Computed values

monoclinic MgCdSeS (space group Cm); PBE+D3(BJ) (remark: doubtful: it includes the strain energy of another functional's geometry); alloy formation enthalpy from the P3m1 parent compounds MgCdS₂ and MgCdSe₂ 6.237 meV per atom